DFT results

1. Mg3Ag2 (space group I4/mmm): r²SCAN+rVV10 formation energy from the elements -0.16 eV atom⁻¹